At the DD-RSH-CAM level, Na at the Al position (Na_Al) in zinc-blende AlAs shows a distance between Na and its nearest neighbor As in the +1 charge state of 2.81 Å, an off-center displacement of Na (charge state +1) of 0.86 Å, a distance between Na and its nearest neighbor As in the 0 charge state of 2.72 Å, an off-center displacement of Na (charge state 0) of 0.67 Å, a distance between Na and its nearest neighbor As in the -1 charge state of 2.64 Å and an off-center displacement of Na (charge state -1) of 0.32 Å.